Calculated properties

Calculations on MgZrO3 (space group No. 148) with G0W0 with spin-orbit coupling yield a calculated band gap Eg of 7.0 eV.
With r2SCAN+rVV10, we obtain for COS (space group R3m) a calculated band gap Eg of 5.0 eV.